{"formula": "ordered Mg₀.₄Cd₀.₆S (010) surface", "sg": "Imm2", "case": "10.2 Å slab", "xc": "DFT-HSE06", "mean nearest-neighbor separation [Å]": 2.442, "film thickness t from the outermost nuclear positions [Å]": 8.498, "shortest interatomic distance [Å]": 2.370}
{"formula": "CsCl-type MnRh", "case": "Ru on the Rh site (Ru_Rh), on 1 of 16 sublattice sites", "xc": "DFT-r2SCAN", "N(E) within ~0.4 eV of EF [states/eV per atom]": 0.801, "spin polarisation near the Fermi level [%]": 63.78, "net μ_spin per cell [μ_B]": 65.45, "largest local magnetic moment (spin contribution) [μ_B]": 3.787}
{"formula": "HfPdSb", "sg": "Pnma", "case": "Bi on the Sb site (Bi_Sb), on 1 of 8 sublattice sites", "xc": "MACE-MPA-0 (machine-learned potential)", "ΔE_sub [eV]": 1.08}
{"formula": "HfPt₄S₂Se₈", "sg": "Cm", "case": "2D slab, 2 ML", "xc": "HSE06+D3(BJ)", "calculated band gap [eV]": 1.06}